Q: What does MS2 give for neutral interstitial silicon (Si_i) in 6R-calcium disilicide (calculated in a cell of 24 atoms)?
A: The density of states N(E) averaged over approximately E_F ± 0.4 eV is 0.207 states/eV per atom.

Q: What does DFT-PBEsol give for antimony replacing molybdenum (Sb_Mo) in tetragonal C2 Mo1 Si1 [P-4m2] (substituted fraction x = 1/8)?
A: The density of states N(E) averaged over approximately E_F ± 0.4 eV is 0.600 states/eV per atom.

Q: What does DFT-PBE give for trigonal Se3 Te1 W2 [P3m1]?
A: The calculated maximum gap around the Fermi energy is 0.893 eV and the calculated gap between the highest occupied and lowest unoccupied levels is 0.893 eV.

Task: estimate the DFT-HSE06 result for the (11-20) face of rhombohedral copper chromium disulfide [R3m] (5.2 Å slab).
Answer: net spin moment 0.75 Bohr magnetons per atom